Calculated properties

Q: What does MEAM (force field) give for MoPt3 (Pmmn) ((100) biaxial strain, ε = -0.8%)?
A: The volume is 15 Å³/atom.